Simulation summary

MgPdSr₄ (C2/c, monoclinic)
functional: r2SCAN
average Bader charge of Sr: 1.02 e
average Bader charge of Mg: -2.09 e
average Bader charge of Pd: -1.98 e

C₆H₁₈Cl₂MnN₁₈O₄ (P3, trigonal)
functional: r2SCAN+rVV10
average Bader charge of Mn: 1.48 e
average Bader charge of C: 1.35 e
average Bader charge of O: -1.06 e
average Bader charge of N: -0.84 e
average Bader charge of H: 0.40 e
average Bader charge of Cl: 1.27 e

H₆Li₂PdPt (R-3, rhombohedral)
functional: r2SCAN
average Bader charge of Li: 0.91 e
average Bader charge of Pd: -0.15 e
average Bader charge of Pt: -0.26 e
average Bader charge of H: -0.24 e

CaMg14Hf (P4/mmm)
functional: r2SCAN
average Bader charge of Ca: 1.15 e
average Bader charge of Mg: 0.30 e
average Bader charge of Hf: -5.31 e

Ba₂IrO₆Ti (Fm-3m, cubic)
functional: r2SCAN
average Bader charge of Ba: 1.58 e
average Bader charge of Ti: 2.27 e
average Bader charge of Ir: 1.77 e
average Bader charge of O: -1.20 e

Ca₈GeRh₂ (Cm, monoclinic)
functional: r2SCAN
average Bader charge of Ca: 1.16 e
average Bader charge of Rh: -3.32 e
average Bader charge of Ge: -2.61 e

Co₈Mg₃Sc (P3m1, trigonal)
functional: r2SCAN
average Bader charge of Sc: 1.49 e
average Bader charge of Mg: 1.57 e
average Bader charge of Co: -0.78 e

Ba3Sc2PuO9 (P-3m1)
functional: r2SCAN+U
average Bader charge of Ba: 1.59 e
average Bader charge of Sc: 2.07 e
average Bader charge of Pu: 2.62 e
average Bader charge of O: -1.28 e

Cu₂PtZn₅ (I4/mmm, tetragonal)
functional: r2SCAN
average Bader charge of Pt: -1.08 e
average Bader charge of Cu: -0.17 e
average Bader charge of Zn: 0.28 e

Li8NbO6 (P-1)
functional: r2SCAN
average Bader charge of Li: 0.88 e
average Bader charge of Nb: 2.39 e
average Bader charge of O: -1.57 e

Ca₂RhY (Amm2, orthorhombic)
functional: r2SCAN+rVV10
average Bader charge of Ca: 0.98 e
average Bader charge of Y: 0.45 e
average Bader charge of Rh: -2.41 e

Al₆Ba₂CuPd (R-3m, rhombohedral)
functional: r2SCAN
average Bader charge of Ba: 1.16 e
average Bader charge of Pd: -3.56 e
average Bader charge of Cu: -1.34 e
average Bader charge of Al: 0.43 e

Ce₂N₅PSr (I4/mcm, tetragonal)
functional: r2SCAN
average Bader charge of Sr: 1.53 e
average Bader charge of Ce: 2.07 e
average Bader charge of P: 3.45 e
average Bader charge of N: -1.82 e

MnP2O7 (P-1)
functional: r2SCAN+U
average Bader charge of Mn: 2.17 e
average Bader charge of P: 3.89 e
average Bader charge of O: -1.42 e

Cu₂InSc₃ (P4/mmm, tetragonal)
functional: r2SCAN
average Bader charge of Sc: 1.45 e
average Bader charge of Cu: -1.55 e
average Bader charge of In: -1.25 e

Eu₂LuS₃ (P-3m1, trigonal)
functional: r2SCAN
average Bader charge of Eu: 1.40 e
average Bader charge of Lu: 1.83 e
average Bader charge of S: -1.54 e